Task: estimate the r²SCAN result for an extra O atom in amorphous Ti37Al27C36 (in one cell, at the highest saddle of the easiest endless path, with nearby atoms Al 1.80, Al 1.87, Ti 1.96, Ti 2.46 Å away, without zero-point energy) (remark: not checked against measurements; the glass itself settled at a site, which makes this unsure; a site's energy may be too low, if the glass itself settled; a most stable site has a host atom moved to another place, and a lower one may have been missed; for H in metallic glasses such barriers are mostly above the measured ones; a learned potential made the glass).
Answer: E<sub>a</sub> for diffusion 1.37 eV